Computed values

HSE06-D3(BJ)//r²SCAN+rVV10 run on model SiOCH: methylated a-SiO2, 2.8 Si-CH3 nm⁻², 1.4 OH nm⁻², RuO4 adsorbed on a full inhibitor layer of butyl(dimethylamino)dimethylsilane (bound by SiMe2(nBu)(NMe2) + H* → SiC6H15* + C2H7N; 0.7 per nm²), in-plane cell area 1.45 nm² (remark: not checked against measurements; one patch of a glass that a learned potential made; the slab may have a lower form) finished: E_ads of the molecule (negative = bound) = -0.51 eV